First-principles data

According to rev-vdW-DF2, SiHCl3/NbSi2(10-12) (Si termination, CH3O precoverage 3.9 nm⁻²) (slab cell with a surface area of 1.53 nm²) (remark: it may split as it lands) has a longest Cl-Si bond length within the adsorbate of 2.06 Å and a Si-H bond length within the adsorbate of 1.48 Å. According to rev-vdW-DF2, SiHCl3 on PF3-precovered (4.0 nm⁻²) Si-terminated tetragonal MoSi2(112) (slab cell with a surface area of 1.24 nm²) (remark: an adsorbed state may be short-lived; the layer has a lower arrangement that the search missed; the search may have missed a lower arrangement of the layer) has a longest Cl-Si bond length within the adsorbate of 2.06 Å and a Si-H bond length within the adsorbate of 1.47 Å.